At the hybrid DFT (HSE06) level, Y substituting for La in La6RhCo2 (space group P-31m) (1 in 18) shows a N(E) within ~0.4 eV of EF of 0.706 states/eV per atom. According to DFT (r2SCAN), Sr6NbO8 (space group I4/mmm, No. 139) has a N(E) within ~0.4 eV of EF of 0.439 states/eV per atom. According to AM05, B2 NiMn has a N(E) within ~0.4 eV of EF of 0.788 states/eV per atom, a near-EF spin polarization of -41.31 % and a largest single-site spin moment (m_max) of 3.308 μB. At the DFT (PBEsol) level, CsCl-type RhIn (space group Pm-3m) shows a N(E) within ~0.4 eV of EF of 0.496 states/eV per atom, an elastic tensor component C11 of 154.9 GPa, an elastic tensor component C12 of 185.8 GPa and an elastic tensor component C44 of 83.78 GPa. According to DFT (r2SCAN), a neutral Se vacancy defect in Y8PtSe3S4 (space group R-3m, No. 166) (32-atom cell) has a N(E) within ~0.4 eV of EF of 0.480 states/eV per atom. According to hybrid DFT (HSE06), Bi substituting for Sn in Ba4CaAl5Sn (space group P-6m2) (1 in 4) has a N(E) within ~0.4 eV of EF of 0.228 states/eV per atom. According to r2SCAN+SOC, Hf substituting for Zr (14-fold site) in Zr5Si3 (space group Fmmm) (1 in 20) has a N(E) within ~0.4 eV of EF of 0.904 states/eV per atom. At the HSE03 level, a Cd-on-Zn substitution in ZnInGa3 (space group P1, No. 1) (1 in 5) shows a N(E) within ~0.4 eV of EF of 0.325 states/eV per atom. According to DFT-LDA, Ni2GaSi (space group P4/mmm) has a N(E) within ~0.4 eV of EF of 0.269 states/eV per atom. According to vdW-DF2, a Ti-on-Ir substitution in VIr3 (space group Pm-3m, No. 221) (1 in 24) has a N(E) within ~0.4 eV of EF of 0.729 states/eV per atom. According to DFT (r2SCAN), Ti3Ir2Ge3 (space group P-62m, No. 189) (remark: doubtful: the average over energy may be far from the value at the Fermi level itself, and can even change the other way) has a N(E) within ~0.4 eV of EF of 0.579 states/eV per atom. At the PBEsol+SOC level, a Cd-on-Sb substitution in AmSb (space group R-3m, No. 166) (1 in 14) (remark: doubtful) shows a N(E) within ~0.4 eV of EF of 2.067 states/eV per atom.